| Crystal | Case | Theory | Remark | Iridium 4f7/2 electron binding energy below the Fermi level after calibration against a single experimental peak [eV] | Ir 4f7/2 CLS relative to the substrate component [eV] |
|---|---|---|---|---|---|
| Ir(111) with a quarter monolayer of O adsorbed at fcc hollows in a (2×2) pattern | surface Ir atom (bonded to 9 Ir, and to Cl of the adsorbate; 1.2 Å below the adsorbate-free surface's top heavy atom; one of 3 alike) beside reacted WCl6 (split into Cl5W (on Ir and O) and Cl (on Ir)), coverage 0.98 per nm² | PBEsol ΔSCF on r2SCAN+rVV10 geometries | its lab check passed, but had no case like this; other products may be lower | 60.62 | -0.19 |